BiVO(PO4) (space group P-1) / r2SCAN+U / maximum integrated spin magnetization within an atomic sphere: 2.25 Bohr magnetons